Q: What does MS-B86bl give for Hf4Mn (I4/m)?
A: The ΔE_f is -0.06 eV/atom.

Q: What does BEEF-vdW give for Hf8C4N3 (C2/m)?
A: The DOS within ~0.4 eV of E_F is 0.245 states/eV per atom.

Task: estimate the HISS result for the (100) surface plane of ZrTiSn intermetallic (I4/mmm) (7.9 Å thick film).
Answer: calculated band-gap energy 0.00 eV

Task: estimate the r2SCAN meta-GGA result for Ta16AgAu intermetallic (C2/m).
Answer: crystallographic density D_x 16.48 g cm⁻³, mean distance to the closest neighbouring atom 2.836 Å, unit cell dimension a 10.28 Å, unit-cell parameter b 9.683 Å, lattice parameter c 6.875 Å and conventional unit cell angle β 109.6 °

Task: estimate the DFT (PBEsol) result for the (10-10) surface plane of strontium platinum germanide SrPt2Ge (P63/mmc) (7.5 Å thick film).
Answer: calculated band-gap energy 0.00 eV

Q: What does MACE-MPA-0 (machine-learned potential) give for the yttrium scandium nitride YSc2N3 (P4/nmm)?
A: The shear modulus (VRH average) is 145.1 GPa, the E_Hill is 343.9 GPa, the elastic constant C11 is 383.9 GPa, the elastic constant C12 is 72.81 GPa, the elastic constant C13 is 92.69 GPa and the elastic constant C33 is 352.4 GPa.

Task: estimate the HSE06 hybrid DFT result for the (10-10) surface plane of lithium hexafluorozirconate (P-31m) (12.9 Å thick film).
Answer: calculated band-gap energy 9.06 eV

Q: What does DFT (PBEsol) give for Se_Te (next to 3 Ge and 3 Sc) in a sheet of ScGeTe3 (1 out of 12)?
A: The substitutional energy is -0.61 eV.

Task: estimate the r2SCAN meta-GGA result for 1T-platinum diselenide (remark: doubtful: it includes the strain energy of another functional's geometry).
Answer: ΔE_f -0.43 eV/atom

Task: estimate the r²SCAN+SOC result for the (110) surface plane of ordered Ta0.25Nb0.75Ru (P4/mmm) (10.7 Å thick film).
Answer: DOS within ~0.2 eV of E_F 0.910 states/eV per atom

Task: estimate the DFT (PBEsol) result for Cu_Fe (next to 4 Fe, 4 Ni and 4 Pt) in Fe3CoPt2Ni2 intermetallic (Pmmm) (1 out of 12).
Answer: DOS within ~0.4 eV of E_F 0.867 states/eV per atom, electron spin polarization in an energy window around E_F -36.55 %, net magnetic moment of the simulation cell (spin only) 45.8 μB and largest local spin magnetic moment μ_spin 2.905 μB

Q: What does LDA+U give for Mo_Hg in stannite HgCu2GeS4 (1 out of 4) (remark: doubtful: the moment doesn't fit the electron count, so bands are partly filled on this k-mesh)?
A: The net magnetic moment of the simulation cell (spin only) is 1.779 μB and the largest local spin magnetic moment μ_spin is 0.906 μB.

Task: estimate the PBEsol+D3(BJ)-ATM result for the (001) surface plane of barium phosphide Ba2P (Fd-3m) (9.8 Å thick film).
Answer: surface energy per unit area 0.46 J/m^2

Task: estimate the DFT (PBEsol) result for the (10-10) surface plane of Y3PtGa3Sn2 intermetallic (P-62m) (6.3 Å thick film) (remark: doubtful).
Answer: work function Φ 3.47 eV

Task: estimate the r2SCAN meta-GGA result for ordered Ba0.75Sr0.25PtIn2 (Cm) (remark: doubtful: it includes the strain energy of another functional's geometry).
Answer: ΔE_f -0.77 eV/atom

Task: estimate the HISS result for the (110) surface plane of Hf2PdCu intermetallic (P4/mmm) (6.9 Å thick film) (remark: doubtful: it includes the strain energy of another functional's geometry).
Answer: surface energy per unit area 1.83 J/m^2

Q: What does HSE06+D3(BJ) give for Cl_Se (6-fold site) in bismuth selenide Bi8Se3 (C2/m) (1 out of 9)?
A: The calculated energy gap between occupied and unoccupied states is 0.000 eV.

Task: estimate the HSE06 hybrid DFT result for the (101) surface of Mn2GeSe4 (I-42m) (10.1 Å film) (remark: not the ground state; doubtful: this k-mesh is coarse for a metal).
Answer: IP 6.24 eV

Q: What does DFT (PBEsol) give for Fe5Ga intermetallic (Cmmm)?
A: The bulk modulus is 183 GPa.

Q: What does DFT (PBEsol) give for Cu_Mn (site 2 of 2) in manganese antimony telluride (P-1) (1 out of 4) (remark: not the ground state)?
A: The unit cell dimension a is 4.199 Å, the unit-cell parameter b is 7.172 Å, the lattice parameter c is 14.24 Å, the ⟨d⟩ from the doped site to its 6 NNs is 2.780 Å and the per-atom volume change ΔV/V_0 is -1.746 %.

Q: What does HSE06 hybrid DFT give for the (100) surface plane of ordered Ga0.4Al0.6P0.2As0.8 (Imm2) (8.0 Å thick film)?
A: The calculated band-gap energy is 1.76 eV.

Task: estimate the DFT (PBEsol) result for Se_S^{×} (site 1 of 2) in AuSc4SeS2 (P2/m) (32-atom supercell).
Answer: DOS within ~0.4 eV of E_F 0.582 states/eV per atom

In experiments on TaN (ε, hexagonal B35), the band gap is 0 eV (a metal, no gap).
Task: estimate the r2SCAN meta-GGA result for tantalum mononitride (I41md).
Answer: calculated maximum bandgap in the neighbourhood of the Fermi energy 0.751 eV and calculated energy gap between occupied and unoccupied states 0.751 eV

Task: estimate the r2SCAN meta-GGA result for Na_Bi^{×} in sodium scandium bismuth oxide NaSc2BiO6 (R3) (40-atom simulation cell, with respect to the elemental phases) (remark: doubtful).
Answer: E_f 5.62 eV

Q: What does r²SCAN+SOC give for the (10-10) surface plane of sodium lithium lanthanum phosphide NaLi2LaP2 (P-3m1) (11.1 Å thick film)?
A: The electron affinity is 3.09 eV.

Task: estimate the TASK result for the (001) surface of Pb2SnS3 (Immm) (12.4 Å film).
Answer: electron affinity 2.12 eV

Q: What does r2SCAN meta-GGA give for the (110) surface of HfZrCSi (P4/mmm) (10.0 Å film)?
A: The work function Φ is 4.58 eV.

Task: estimate the r2SCAN meta-GGA result for Li_Ag in CuAg2SbSe4 (I-42m) (1 out of 8).
Answer: unit cell dimension a 5.745 Å, lattice parameter c 12.40 Å, ⟨d⟩ from the doped site to its 4 NNs 2.551 Å and per-atom volume change ΔV/V_0 -0.749 %

Q: What does HSE06 hybrid DFT give for the (10-10) surface of RhGe4 (P3121) (3.6 Å film)?
A: The work function Φ is 4.71 eV.

Task: estimate the r2SCAN meta-GGA result for Cs5HF4 (I4/m).
Answer: ΔE_f -2.34 eV/atom

Q: What does DFT (PBEsol) give for Sc substituting for Ta (3-fold site) in Ta3AlC2 (P63/mmc) (1 in 24)?
A: The DOS within ~0.4 eV of E_F is 0.259 states/eV per atom.

Task: estimate the r²SCAN+rVV10 result for Vac_Se^{×} in thallium copper selenide TlCuSe (P4/nmm) (24-atom supercell).
Answer: average outward movement of the atoms coordinating the defect site -0.298 Å and maximum host-atom displacement 0.416 Å